Simulation summary

CaCd2Cu9 (P4/mbm), r2SCAN structure by r2SCAN + Boltzmann transport with a constant mean free path (remark: this method missed its lab check) -> apparent carrier density from the size of the mean Hall coefficient at 295 K 5.71 ×10²² cm⁻³, Hall mobility at 295 K per nm of mean free path 0.983 cm²/(V s)
the reaction Al(CH3)3I* → Al(CH3)2I* + CH3* on Al/Cu-terminated θ-CuAl2(101) by RPBE//rev-vdW-DF2 -> activation barrier from the adsorbed reactant 0.70 eV
amorphous Ga-Zn-O with Ga:Zn = 1:2, Ga atom (bonded to 4 O at 1.80 to 1.90 Å) (the lower in coupling of 2 such), defect-free, quenched sample 5 by HSE06 on r2SCAN geometries (remark: such values missed their lab check; a learned potential made the glass) -> quadrupole coupling C_Q of ⁷¹Ga -20.8 MHz
bare Nb(110), reaction NH3 → NH2* + H* (dissociative adsorption), 1.23 nm² cell by r2SCAN+rVV10 (remark: not checked against measurements) -> adsorption energy before reaction (negative if bound) -1.10 eV, reaction energy (from the separated reactants to the product) -2.58 eV
O vacancy near the amorphous HfO2/amorphous SiO2 interface, 0.8 Å into the amorphous SiO2 from interface 1 by HISS (remark: one site in one model; a metastable level in HSE06; a lower state of another sort isn't counted; the same calculation in HSE06 missed its lab check) -> transition level above valence band of amorphous HfO2 (-1/-2) 5.27 eV
4H-CSi (P6_3mc), missing carbon atom paired with sulfur incorporated on the carbon sublattice, 4H polytype, charge +1, spin 1/2, on the hexagonal site of C and the quasi-cubic site of C, about Cs symmetry, nucleus: S with 4 Si at 2.15 to 2.44 Å, part of the defect, 3.48 Å from the atom with the most spin by r2SCAN on HSE06 geometries (remark: the isotropic part lacks core polarization) -> isotropic ³³S hyperfine coupling a -6.52 MHz, axial ³³S hyperfine coupling b (A∥ = a + 2b) -0.26 MHz
P on Si's site near the interface of SiO2 on Si(001) (model 3), 0.3 Å into the Si from interface 1 by TASK (remark: one site in one model; one charge is only metastable; the same calculation in HSE06 missed its lab check) -> transition level above valence band of Si (0/-1) 1.01 eV
gaseous Fe(C6H6), name: (benzene)iron by G0W0@ωB97X-D3(BJ)//ωB97X-D3(BJ) (remark: not checked against measurements; spin-contaminated) -> binding energy of occupied level 7 (counted from the highest, with levels of like energy grouped) 10.0 eV, binding energy of occupied level 8 (counted from the highest, with levels of like energy grouped) 12.2 eV, binding energy of occupied level 9 (counted from the highest, with levels of like energy grouped) 12.8 eV, binding energy of occupied level 10 (counted from the highest, with levels of like energy grouped) 14.6 eV, binding energy of occupied level 11 (counted from the highest, with levels of like energy grouped) 14.6 eV, binding energy of occupied level 12 (counted from the highest, with levels of like energy grouped) 15.7 eV
monoclinic O2Zr, carbon incorporated on the oxygen sublattice paired with aluminum incorporated on the zirconium sublattice, charge +3, on the O site with 3 Zr at 2.05 to 2.16 Å by r²SCAN (remark: such values missed their lab check, which had only other elements) -> initial-state Zr 3d binding-energy shift from the perfect crystal (one atom 3.1 Å from the defect's centre) 0.81 eV, initial-state Zr 3d binding-energy shift from the perfect crystal (one atom 3.6 Å from the defect's centre) 0.83 eV, initial-state Zr 3d binding-energy shift from the perfect crystal (one atom 3.7 Å from the defect's centre, the lower in value of 2 sorts there) 0.63 eV, initial-state Zr 3d binding-energy shift from the perfect crystal (one atom 3.7 Å from the defect's centre, the higher in value of 2 sorts there) 0.72 eV, initial-state Zr 3d binding-energy shift from the perfect crystal (one atom 3.8 Å from the defect's centre) 0.35 eV
gas-phase protolysis Ru(C2H5)Cp(CO)2 + CH3OH → Ru(CH3O)Cp(CO)2 + C2H6 by ωB97X-D3(BJ) -> transition-state entropy at 298 K and 1 bar (relative to the separated reactants, singlet path, step 1 of 2) -177.9 J/(mol K), zero-point contribution to the transition-state enthalpy (relative to the separated reactants, singlet path, step 1 of 2) -8.4 kJ/mol
lone Zn adatom at a B-type step edge on the Zn(0001) surface by GGA-PBEsol -> energy at the step's foot relative to the terrace -0.745 eV
Nb diffusion along the Σ11 (113)[1-10] symmetric tilt grain boundary in fcc Rh by RPBE (remark: the same calculation in r2SCAN missed its lab check) -> energy of the substitutional Nb above the most stable state of Nb there 0.00 eV, energy of the pair of substitutional Nb and a vacancy on Rh sites above the most stable state of Nb there 1.30 eV
ZrSiO4 (I41/amd), Au on Zr's site by r²SCAN -> Bader charge of the Au atom (defect charge +3) 1.77 e, Bader charge of the Au atom (defect charge +1) 1.76 e, Bader charge of the Au atom (defect charge 0) 1.60 e, Bader charge of the Au atom (defect charge -1) 1.41 e, Bader charge of the Au atom (defect charge -2) 1.13 e, Bader charge of the Au atom (defect charge -3) 0.65 e
amorphous In-Ga-Zn oxide (In:Ga:Zn = 3:1:2), O atom (neighbours Ga at 1.92 Å (which has 5 O), Zn at 2.07 Å (4 O), In at 2.12 Å (4 O), Zn at 2.25 Å (5 O); 3.31 Å from the defect) at an O vacancy (charge 0; the missing O was bonded to 3 In; nearest metals In at 1.9 Å, In at 1.9 Å, In at 2.3 Å, Zn at 3.5 Å and Zn at 3.5 Å) by r²SCAN (remark: such values missed their lab check; a learned potential made the glass; the sign means little, as η is near 1) -> quadrupole coupling C_Q of ¹⁷O 3.41 MHz, field-gradient asymmetry η 0.87
Si-I, interstitial lithium atom paired with a substitutional indium dopant, charge 0, C3v symmetry by HSE06 at r2SCAN's lattice -> mean distance from Li to 3 Si neighbours (for the defect's Li, 64-site cell, one k-point) 2.481 Å
amorphous Ga-Zn oxide (Ga:Zn = 2:1), Ga atom (bonded to 4 O at 1.79 to 1.99 Å), defect-free, quenched sample 3 by HSE06 on r2SCAN geometries (remark: such values missed their lab check; a learned potential made the glass; the sign means little, as η is near 1) -> quadrupole coupling C_Q of ⁷¹Ga 21.4 MHz
Al2O3/Al0.25Ga0.75N(0001), N atom (bonded to 2 Al at 1.89 to 1.90 Å and 2 Ga at 1.96 to 1.97 Å; 3.2 Å from the defect's centre; 4.1 Å into the Al0.25Ga0.75N from the interface at the Ga face (0001) of Al0.25Ga0.75N) at an N vacancy (charge 0; spin moment 1 μB; 4.0 Å into the Al0.25Ga0.75N from the interface at the Ga face (0001) of Al0.25Ga0.75N) in a stack by r2SCAN ΔSCF on HSE06 geometries (remark: atoms' shifts narrowly missed their lab check; one small model of the interface; the glass has partly ordered; the mean of any spin-split line) -> core-level N 1s binding-energy shift (relative to the same atom without the defect) -0.21 eV
monoclinic HfO2 (P2_1/c), rhodium incorporated on the hafnium sublattice, charge +1, spin 1, about C1 symmetry, nucleus: O with 1 Rh at 2.03 Å and 3 Hf at 2.17 to 2.30 Å, 2.03 Å from the atom with the most spin by HSE -> isotropic ¹⁷O hyperfine coupling a 0.21 MHz, axial ¹⁷O hyperfine coupling b (A∥ = a + 2b) 2.56 MHz, quadrupole coupling eQVzz/h of ¹⁷O -4.59 MHz, field-gradient asymmetry η 0.16, net spin on the atom (in its Voronoi cell) 0.037 electrons, net p spin on the atom (in its PAW sphere) 0.025 electrons
Al3Sc (Pm-3m), L12 structure, under a constant hydrostatic tension of 2 GPa, in shear on (111) along [11-2], other stresses relaxed, stress and strain counted from the hydrostatic state by r²SCAN -> shortest Al-Al distance (among the unstrained crystal's neighbours, at the highest stress) 2.87 Å, longest Al-Al distance (among the unstrained crystal's neighbours, at the highest stress) 3.29 Å, shortest Al-Sc distance (among the unstrained crystal's neighbours, at the highest stress) 2.87 Å, longest Al-Sc distance (among the unstrained crystal's neighbours, at the highest stress) 3.29 Å
CoSi2 (Fm-3m), self-supporting film (orientation (100), thickness 1.24 nm), 9 atomic layers, both faces Si-terminated, with 7.1 O atoms/nm² adsorbed in an ordered layer on the top face, 300 K, current along [001] by PBEsol on rescaled r2SCAN geometries (remark: not checked against measurements) -> ballistic conductance per width 9.37 G₀/nm, ballistic conductance per cross-sectional area 0.586 ×10¹⁵ S/m², ratio to the bulk's ballistic conductance per area 0.727, ratio to the bulk's conductivity (at the same constant relaxation time) 0.453, share of the ballistic conductance in the majority spin channel 51 %, ratio to the clean film's ballistic conductance (along the same crystal direction) 0.629
cubic zinc-blende AlN with 4.17% of the cations substituted by Ca and 4.17% by Sn, stress-free, one quasi-random Al44Ca2Sn2N48 cell by r2SCAN+rVV10 -> effective coordination number of N 3.9, mean bond length of N 1.904 Å
amorphous In-Ga-O with In:Ga = 2:1, O atom (bonded to 3 In and 1 Ga; 2.87 Å from the defect) at an O vacancy holding one H (charge -1; as H on metal; the missing O was bonded to 3 In and 1 Ga; nearest metals In at 1.9 Å, Ga at 2.1 Å, In at 2.1 Å, In at 2.6 Å and In at 3.3 Å) by HSE06 on r2SCAN geometries (remark: such values missed their lab check; a learned potential made the glass; the structure isn't a minimum in HSE06; it may ionize in a larger cell; metals trap two of the electrons, and in HSE06 such forms are almost never as stable as charge +1) -> quadrupole coupling C_Q of ¹⁷O -3.38 MHz
interstitial H in amorphous InGaZnO4, mean over samples, Fermi level at the conduction band minimum, against ½H2 by HSE06 (relaxed in HSE06) (remark: a learned potential made the glass; the activation energy is too high, to judge by measurements) -> lowest formation energy plus long-range migration barrier (charge +1) 0.31 eV
decomposition of chemisorbed or physisorbed SiHCH3 to surface-bound SiCH3 and H on Si/Ti-terminated Ti5Si3(0001) by harmonic transition-state theory on rev-vdW-DF2 (remark: this method missed its lab check on barriers; the program warned about an electronic state; the barrier may be too low, as DFT didn't follow the whole path) -> log10 of the forward rate constant in s⁻¹ (200 °C) 10.8, log10 of the forward rate constant in s⁻¹ (300 °C) 11.4, log10 of the forward rate constant in s⁻¹ (400 °C) 11.8, log10 of the backward rate constant in s⁻¹ (300 °C, per site at unit coverages) 3.9